Computed values

Hf$_3$LiAl$_2$ (space group #123)
functional: vdW-DF3-opt1
elastic constant C33: 77.93 GPa
elastic constant C44: 39.51 GPa
Poisson's ratio (Hill average): 0.296
longitudinal speed of sound in a polycrystal: 3.684 km/s
transverse speed of sound in a polycrystal: 1.984 km/s
elastic Debye temperature: 249.6 K